Calculated properties

B3LYP-D4/C-PCM run on the first transition state in the aqueous cleavage of the Si-C bond of Si(OH)3-CH2NH2 (a cluster model of a low-k film, as made or after a plasma) by HF, 3 further explicit waters, etchant at 1 mol/L, associative path; at this point: Si-F forms finished: Si-C bond distance (bond to the leaving group) = 1.891 Å, absolute value of the imaginary frequency = 168 cm⁻¹, internuclear distance of the nascent Si–F bond = 2.262 Å, angle between the forming bond and the leaving-group bond = 84 deg